First-principles data

At the Stillinger-Weber (force field) level, CdHgS2 [R3m] shows a volume of 25.0 Å3/atom. At the EAM (force field) level, TaWNi6 [P-6m2] shows a softest optical mode frequency at q = 0 (negative if unstable) of 46.41 cm-1. According to r2SCAN, InAl2 [Cmcm] has a volume of 20.1 Å3/atom. At the PBEsol level, cubic strontium zirconium oxide (at 3 gigapascals) (remark: without LO-TO splitting) shows a highest phonon wavenumber at q = 0 (without LO–TO splitting) of 595 cm-1. According to MACE-MPA-0 (machine-learned potential), GeRuSe4 [Cmmm] has a largest normal-mode wavenumber at the simulation cell's Brillouin-zone center of 190.3 cm-1. According to revPBE, TaPtSe4 [P2/m] (remark: doubtful: it includes the strain energy of another functional's geometry) has a formation energy from the elements of -0.41 eV/atom. According to HSE06, TiSiO4 [Cmmm] (+2.4% uniaxial strain along [100], other dimensions held) has a theoretical band gap of 2.67 eV. At the WC level, TiVO4 [I-4m2] (initialized in the F222 phase) shows an electronic DOS in a window of about ±0.2 eV centered on the Fermi energy of 0.526 states/eV per atom, an electron spin polarization in an energy window around E_F of 95.75 % and a largest local spin magnetic moment μ_spin of 0.946 Bohr magnetons. At the SevenNet-0+D3(BJ) (machine-learned potential) level, ZrHfSi2O8 [Imm2] shows a volume of 10.3 Å3/atom. At the PBEsol level, TiSn [P-3m1] shows an electronic DOS in a window of about ±0.2 eV centered on the Fermi energy of 0.982 states/eV per atom, an average Fermi velocity of 2.475 10⁵ m/s, an electron spin polarization in an energy window around E_F of -29.16 % and a largest local spin magnetic moment μ_spin of 0.827 Bohr magnetons. According to PBEsol, GeTaCSn [Pmm2] has a formation energy from the elements of 0.57 eV/atom. According to EAM (force field), W7Mo [P-4m2] (+1.6% [001] uniaxial strain) has a total energy per atom referenced to zero strain of 5.682 meV atom⁻¹ and an axial stress under uniaxial loading (tensile positive) of 6.815 GPa.